diamond cubic silicon, oxygen–fluorine complex (O_{i}–F_{i}), charge 0, spin 1/2, about Cs symmetry, nucleus: Si with 4 Si at 2.35 to 2.37 Å, 3.16 Å from the atom with the most spin, mean of 2 alike
functional: HSE06 hybrid DFT
remark: this charge is never the stable one
net spin on the atom (in its Voronoi cell): 0.029 electrons
net s spin on the atom (in its PAW sphere): 0.004 electrons
net p spin on the atom (in its PAW sphere): -0.004 electrons
net d spin on the atom (in its PAW sphere): 0.005 electrons

beta-Si3N4 (P63/m), interstitial Au, charge 0, spin 1/2, about C3h symmetry, nucleus: Si with 4 N at 1.73 to 1.74 Å, 3.96 Å from the atom with the most spin, mean of 6 alike
functional: r²SCAN on HSE06 geometries
net spin on the atom (in its Voronoi cell): 0.002 electrons

4H-silicon carbide, vacancy–phosphorus complex (v_{Si}–P_{Si}), 4H polytype, charge 0, spin 3/2, on the hexagonal site of Si and the quasi-cubic site of Si, about Cs symmetry, nucleus: P with 4 C at 1.75 to 1.84 Å, part of the defect, 4.91 Å from the atom with the most spin
functional: DD-PBE0 on HSE06 geometries
net spin on the atom (in its Voronoi cell): 0.011 electrons

hafnium orthosilicate (HfSiO4) (I4_1/amd), boron dopant on a silicon site (B_{Si}), charge +1, spin 1, about C2v symmetry, nucleus: Hf with 8 O at 2.07 to 2.46 Å, 2.46 Å from the atom with the most spin
functional: DD-PBE0 on HSE06 geometries
remark: a lower, rearranged state exists
net spin on the atom (in its Voronoi cell): -0.014 electrons

polar orthorhombic hafnia (Pca2_1), vacancy–carbon complex (v_{O}–C_{O}), charge -1, spin 1/2, on the O site with 3 Hf at a mean 2.10 Å and the O site with 4 Hf at a mean 2.18 Å, about C1 symmetry, nucleus: Hf with 5 O at 2.09 to 2.22 Å and 1 C at 2.10 Å, 3.91 Å from the atom with the most spin
functional: DD-PBE0 on HSE06 geometries
remark: this charge is never the stable one; the electron may be partly the host's own
net spin on the atom (in its Voronoi cell): 0.136 electrons

zinc-blende Si0.5Ge0.5, silicon–germanium divacancy (v_{Si}–v_{Ge}), an ordered alloy, charge -1, spin 1/2, about C1 symmetry, nucleus: Si with 3 Ge at 2.41 to 2.50 Å, 4.42 Å from the atom with the most spin
functional: PBEsol on HSE06 geometries
remark: the ground state is unsure; sensitive to the k-mesh
net spin on the atom (in its Voronoi cell): 0.050 electrons

alpha-quartz SiO2 (P3221), interstitial F next to interstitial H, charge +1, spin 1/2, about C1 symmetry, nucleus: Si with 4 O at 1.60 to 1.63 Å, 3.06 Å from the atom with the most spin
functional: DD-PBE0 on HSE06 geometries
remark: HSE06, which gave the structure, may spread the hole too far
net spin on the atom (in its Voronoi cell): -0.001 electrons

C (Fd-3m), Ti on C's site, charge -1, spin 1/2, about D2d symmetry, nucleus: C with 4 C at 1.53 to 1.55 Å, 4.37 Å from the atom with the most spin, mean of 8 alike
functional: r²SCAN on HSE06 geometries
net spin on the atom (in its Voronoi cell): 0.001 electrons

sinoite (disilicon dinitride oxide), oxygen divacancy (v_{O}–v_{O}), charge +1, spin 1/2, about Cs symmetry, nucleus: Si with 1 O at 1.63 Å and 3 N at 1.71 to 1.76 Å, 2.94 Å from the atom with the most spin, mean of 2 alike
functional: PBEsol on HSE06 geometries
remark: this charge is never the stable one
net spin on the atom (in its Voronoi cell): 0.004 electrons

zinc-blende indium(III) phosphide, phosphorus interstitial (P_{i}), charge +2, spin 1/2, about C3v symmetry, nucleus: P with 1 P at 2.34 Å and 4 In at 2.63 to 2.75 Å, 2.34 Å from the atom with the most spin, mean of 3 alike
functional: HSE06 hybrid DFT
remark: this charge is never the stable one
net spin on the atom (in its Voronoi cell): 0.081 electrons
net s spin on the atom (in its PAW sphere): 0.003 electrons
net p spin on the atom (in its PAW sphere): 0.035 electrons
net d spin on the atom (in its PAW sphere): 0.003 electrons

HfZrO4 (Pc), Al on Hf's site, polar orthorhombic phase, Hf and Zr in alternate (001) planes, charge +1, spin 1, about C1 symmetry, nucleus: Hf with 7 O at 2.02 to 2.23 Å, 3.73 Å from the atom with the most spin
functional: DD-PBE0 on HSE06 geometries
remark: a lower, rearranged state exists
net spin on the atom (in its Voronoi cell): -0.017 electrons

baddeleyite (zirconium dioxide), oxygen divacancy (v_{O}–v_{O}), charge -1, spin 1/2, on the O site with 4 Zr at a mean 2.21 Å and the O site with 4 Zr at a mean 2.21 Å, about Ci symmetry, nucleus: Zr with 7 O at 2.05 to 2.28 Å, 4.07 Å from the atom with the most spin, mean of 2 alike
functional: r²SCAN on HSE06 geometries
net spin on the atom (in its Voronoi cell): 0.002 electrons

IGZO (InGaZnO4) (P2/m), platinum dopant on a gallium site (Pt_{Ga}), Ga and Zn ordered in rows, charge 0, spin 1/2, about Cs symmetry, nucleus: Pt with 5 O at 2.02 to 2.18 Å, part of the defect and with the most spin
functional: HSE06 hybrid DFT
net spin on the atom (in its Voronoi cell): 0.606 electrons
net s spin on the atom (in its PAW sphere): 0.017 electrons
net p spin on the atom (in its PAW sphere): 0.008 electrons
net d spin on the atom (in its PAW sphere): 0.509 electrons